{"formula": "gaseous SiH2ClI⁻", "case": "doublet, anion of: chloroiodosilane", "xc": "ωB97X-D3(BJ)", "Hirshfeld charge on the Si atom [e]": 0.04, "Hirshfeld charge on each H atom [e]": -0.11, "Hirshfeld charge on the Cl atom [e]": -0.35, "Hirshfeld charge on the I atom [e]": -0.47, "Hirshfeld spin population on the Si atom": 0.58, "Hirshfeld spin population on each H atom": 0.03}
{"formula": "gaseous SiMe3(NHMe)", "case": "name: trimethyl(methylamino)silane", "xc": "ωB97X-D3(BJ)", "Hirshfeld charge on the Si atom [e]": 0.41, "Hirshfeld charge on each methyl ligand [e]": -0.11, "Hirshfeld charge on the methylamido ligand [e]": -0.12}
{"formula": "gaseous SiMe2(iPr)", "case": "name: isopropyldimethylsilicon", "xc": "ωB97X-D3(BJ)", "Hirshfeld charge on the Si atom [e]": 0.26, "Hirshfeld charge on each methyl ligand [e]": -0.09, "Hirshfeld charge on the isopropyl ligand [e]": -0.08, "Hirshfeld spin population on the Si atom": 0.75, "Hirshfeld spin population on each methyl ligand": 0.08, "Hirshfeld spin population on the isopropyl ligand": 0.09}
{"formula": "gaseous Si(NH2)(OMe)2⁻", "case": "singlet, anion of: amidodimethoxosilicon", "xc": "ωB97X-D3(BJ)", "Hirshfeld charge on the Si atom [e]": -0.04, "Hirshfeld charge on the amido ligand [e]": -0.26, "Hirshfeld charge on each methoxo ligand [e]": -0.35}
{"formula": "gaseous SiF(NH2)2⁺", "case": "singlet, cation of: diamidofluorosilicon", "xc": "ωB97X-D3(BJ)", "Hirshfeld charge on the Si atom [e]": 0.84, "Hirshfeld charge on the F atom [e]": -0.11, "Hirshfeld charge on each amido ligand [e]": 0.14}
{"formula": "gaseous NHSiMe3⁺", "case": "singlet, rearranged, cation of: trimethylsilylaminyl radical", "xc": "ωB97X-D3(BJ)", "Hirshfeld charge on the Si atom [e]": 0.67}
{"formula": "gaseous SiF(OH)2⁺", "case": "singlet, cation of: fluorodihydroxosilicon", "xc": "ωB97X-D3(BJ)", "Hirshfeld charge on the Si atom [e]": 0.98, "Hirshfeld charge on the F atom [e]": -0.09, "Hirshfeld charge on each hydroxo ligand [e]": 0.05}
{"formula": "gaseous SiF2(SH)⁻", "case": "singlet, anion of: difluoro(sulfanyl)silicon", "xc": "ωB97X-D3(BJ)", "Hirshfeld charge on the Si atom [e]": -0.06, "Hirshfeld charge on each F atom [e]": -0.30, "Hirshfeld charge on the sulfanyl ligand [e]": -0.35}
{"formula": "gaseous Si(O)MeCl", "case": "name: chloro(methyl)oxosilicon", "xc": "ωB97X-D3(BJ)", "Hirshfeld charge on the Si atom [e]": 0.54, "Hirshfeld charge on the O atom [e]": -0.47, "Hirshfeld charge on the methyl ligand [e]": 0.01, "Hirshfeld charge on the Cl atom [e]": -0.08}
{"formula": "gaseous SiCl2(SMe2)⁻", "case": "doublet, in loosely held pieces, anion of: dichloro(dimethyl sulfide)silicon", "xc": "ωB97X-D3(BJ)", "Hirshfeld charge on the Si atom [e]": -0.24, "Hirshfeld charge on each Cl atom [e]": -0.31, "Hirshfeld spin population on the Si atom": 0.81, "Hirshfeld spin population on each Cl atom": 0.08}
{"formula": "gaseous SiF(OMe)3⁺", "case": "doublet, cation of: fluorotrimethoxysilane", "xc": "ωB97X-D3(BJ)", "Hirshfeld charge on the Si atom [e]": 0.67, "Hirshfeld charge on the F atom [e]": -0.15, "least positive Hirshfeld charge on one methoxo ligand [e]": 0.01, "most positive Hirshfeld charge on one methoxo ligand [e]": 0.43, "Hirshfeld spin population on the Si atom": 0.01, "Hirshfeld spin population on the F atom": 0.00}
{"formula": "gaseous Si(OEt)2", "case": "name: diethoxosilicon", "xc": "ωB97X-D3(BJ)", "Hirshfeld charge on the Si atom [e]": 0.27, "Hirshfeld charge on each ethoxo ligand [e]": -0.13}